Simulation summary

r²SCAN+D4 predicts that ordered In0.8Al0.2P0.6Sb0.4 (R3m) (remark: doubtful: it includes the strain energy of another functional's geometry) has an energy of formation of -0.29 eV/atom.

PBEsol predicts that YSc2InN4 (I4/mmm) has a bulk modulus of 189 GPa.